DFT results

Within r²SCAN+rVV10, MnTaNb2S6 (P63/mcm) is found to have a formation energy of -1.32 eV per atom.